When CuInW2O8 [P2] (-1% uniaxial strain along [001]) is calculated with r²SCAN (remark: doubtful), the me* is 1.98 m0.
We ran GGA-PBE on Ta2O5 [Pmm2] (+1.5% shear strain between [001] and [100]) and found that its me* is 0.58 m0.
When a free-standing 2D crystal of SnSSe (+2.25% uniaxial strain in its plane, at right angles to a shortest lattice vector, other dimensions held) is calculated with MS2, the me* is 0.37 m0.
We ran GGA-PBEsol on Ba2AlTaO6 [P4/mmm] and found that its me* is 0.42 m0.